According to VASP (PBE, half hole), the H2N–Si–CH2–Si–H surface dimer has a Si 2p shift of the left atom of 0.92 eV and a Si 2p shift of the right atom of 0.58 eV.

At the DFT (r2SCAN) level, KBi2Te4 (No. 166) shows a calculated band gap of 0.00 eV.